We ran LDA on MnFe3 in P-6m2 and found that its DOS within ~0.2 eV of EF is 1.199 states/eV per atom and its average band velocity magnitude at EF is 3.309 10⁵ m/s.